{"formula": "gaseous CuH", "case": "name: copper monohydride", "xc": "binary-encounter-Bethe (BEB) theory on G0W0 levels//ωB97X-D3(BJ)", "remark": "not checked against measurements", "electron-impact ionization rate coefficient (Maxwellian electrons, kT = 2 eV) [m³/s]": 1.7e-16, "electron-impact ionization rate coefficient (Maxwellian electrons, kT = 3 eV) [m³/s]": 1.2e-15, "electron-impact ionization rate coefficient (Maxwellian electrons, kT = 5 eV) [m³/s]": 6.8e-15, "electron-impact ionization rate coefficient (Maxwellian electrons, kT = 10 eV) [m³/s]": 3.1e-14}
{"formula": "hexagonal La2O3", "sg": "P-3m1", "case": "C_La, net magnetization 0 μB (q = -1), 1 μB (q = -2), metastable geometry for q = -1", "xc": "DD-r²SCAN", "remark": "it has rearranged away from the named sites; one charge is never the lowest (negative U); the same atoms are lower as another defect; such values missed their lab check", "vertical photoionization energy (electron release from charge -2) [eV]": 2.64}
{"formula": "diamond cubic Si", "sg": "Fd-3m", "case": "B_Si-Ni_i associate, charge 0, spin 1/2, about Cs symmetry, nucleus: Ni with 1 B at 2.10 Å and 7 Si at 2.44 to 2.77 Å, part of the defect and with the most spin", "xc": "r²SCAN on HSE06 geometries", "remark": "transition-metal guests' couplings missed their lab check; another electronic state than HSE06's; the orbital term is left out, and may be large", "axial ⁶¹Ni hyperfine coupling b (A∥ = a + 2b) [MHz]": -13.9}
{"formula": "amorphous multicomponent oxide with In, Ga and Zn cations in a mole ratio of 10:1:1", "case": "O atom (neighbours In at 2.14 Å (which has 5 O), In at 2.15 Å (5 O), In at 2.26 Å (6 O), In at 2.40 Å (5 O); 2.37 Å from the defect) at an O vacancy (charge +2; the missing O was bonded to 4 In; nearest metals In at 2.1 Å, In at 2.2 Å, In at 2.5 Å, In at 2.6 Å and Zn at 3.4 Å), spectrum broadened by 1 eV, photon energies calibrated using the experimental ZnO peak", "xc": "LAK with a full core hole on r²SCAN geometries", "remark": "not checked against measurements; a learned potential made the glass", "peak cross-section of the O K-edge absorption (1st of 3 peaks) [Mb]": 0.95, "peak cross-section of the O K-edge absorption (2nd of 3 peaks) [Mb]": 0.71, "peak cross-section of the O K-edge absorption (3rd of 3 peaks) [Mb]": 0.37}